DFT results

## bare θ-TaN(0001), ending in Ta, O atom (bonded to 3 Ta of the surface; one of 2 alike) of reacted MoO2Cl2 (split into ClMo (on Ta), 2 × O (on Ta) and Cl (on Ta)), adsorbed at a surface density of 1.12 × 10¹⁴ per cm²
r2SCAN+rVV10 results
remark: the surface is metastable, as it has a lower form; other products may be lower
shortest bond length O-Ta (to the surface): 2.04 Å
longest bond length O-Ta (to the surface): 2.08 Å
height above the adsorbate-free surface's top heavy atom: 1.2 Å